Simulation summary

titanium dioxide(B), (001) facet, 6.3 Å film by DFT (PBE) (remark: doubtful: it includes the strain energy of another functional's geometry) => surface energy 0.32 J/m²; vs measured: TiO2 (rutile, P42/mnm): mean surface energy = 2.2 J/m² (surface enthalpy)
HfZrN2 (P-6m2), (11-20) surface, 7.9 Å film by PET-OMat-S (machine-learned potential) => surface energy 1.94 J/m²
CuPt-type GaInAs2, (11-20) facet, 4.2 Å film by SCAN (remark: doubtful: it includes the strain energy of another functional's geometry) => surface energy 0.47 J/m²
silicon carbide (Ama2), (100) facet, 5.7 Å film by DFT (r2SCAN) (remark: doubtful: it includes the strain energy of another functional's geometry) => surface energy -0.03 J/m²; vs measured: SiC (hexagonal, P63mc): mean surface energy = 3 J/m²
NbVO5 (Cm), (010) surface, 5.5 Å film by DFT (PBE) (remark: doubtful: it includes the strain energy of another functional's geometry) => surface energy 0.42 J/m²
W (Im-3m), (110) surface, 15.6 Å film by spline MEAM (force field) => surface energy 2.92 J/m²; vs measured: W (Im-3m): mean surface energy = 2.9 J/m²
Ga5AsSb4 (Cm), (010) surface, 4.3 Å film by DFT (LDA) (remark: doubtful: it includes the strain energy of another functional's geometry) => surface energy 0.58 J/m²
tetragonal zirconium dioxide, (100) facet, 7.2 Å film by CHGNet 0.3.0 (machine-learned potential) => surface energy 0.71 J/m²; vs measured: ZrO2 (tetragonal, P42/nmc): mean surface energy = 0.9 J/m² (powder, nanostructure, surface enthalpy, nanocrystalline, area from XRD crystallite size, oxide melt solution calorimetry)
TiWRh2 (P4/mmm), (110) surface, 7.9 Å film by DFT (PBE) => surface energy 2.53 J/m²
Ga2AsSb (P3m1), (11-20) facet, 6.3 Å film by r²SCAN+D3(BJ)-ATM => surface energy 0.63 J/m²
MnFeNi (P3m1), (11-20) surface, 4.9 Å film by DFT (LDA) (remark: doubtful: it includes the strain energy of another functional's geometry) => surface energy 3.74 J/m²
Rh3Hf (Pm-3m), (111) facet, 6.8 Å film by SevenNet-0 (machine-learned potential) => surface energy 1.89 J/m²
NiPdSi (Amm2), (010) facet, 11.2 Å film by SevenNet-0 (machine-learned potential) => surface energy 1.08 J/m²
α-cristobalite GeO2 (P41212), (001) surface, 10.8 Å film by DFT (r2SCAN) => surface energy 1.69 J/m²
Al2PAs (Cm), (010) facet, 4.0 Å film by DFT (r2SCAN) (remark: doubtful: it includes the strain energy of another functional's geometry) => surface energy 0.74 J/m²
oP10-chromium tetraboride, (010) facet, 5.4 Å film by DFT (r2SCAN) => surface energy 4.23 J/m²
FeSi-type cobalt monogermanide, (001) facet, 4.6 Å film by PET-OMat-S (machine-learned potential) => surface energy 1.24 J/m²
bismuth selenochloride (Pnma), (001) facet, 11.2 Å film by PBE+D4 (remark: doubtful: it includes the strain energy of another functional's geometry) => surface energy 0.21 J/m²
scandia (P-3m1), (0001) facet, 11.1 Å film by PW91 (remark: doubtful: it includes the strain energy of another functional's geometry) => surface energy 0.34 J/m²
TiHfSi2 (Pmn2_1), (100) facet, 9.2 Å film by DFT (PBEsol) => surface energy 2.13 J/m²
AlGa2InSb4 (R3m), (11-20) facet, 8.8 Å film by DFT (PBEsol) => surface energy 0.50 J/m²
TlMoCs2F6 (Fm-3m), (110) facet, 10.1 Å film by PET-OMat-S (machine-learned potential) => surface energy 0.21 J/m²
Hg2Mg2S3Se (R3m), (11-20) facet, 10.5 Å film by PET-OMAD-S (machine-learned potential) => surface energy 0.38 J/m²
IrTiSi2 (Pmc2_1), (010) facet, 13.9 Å film by DFT (PBEsol) => surface energy 1.82 J/m²